First-principles data

SrLa2HfO6 (strontium lanthanum hafnium oxide) [R3] / r2SCAN / P_s 62.3 μC cm⁻² / upper bound on the polarization switching barrier 36.7 meV/atom / upper bound to the double-well depth of the polar distortion 16.4 meV/atom / ideal polarisation reversal field (upper limit) 22.3 MV/cm / excess energy of the non-polar reference phase over the polar crystal 16.4 meV/atom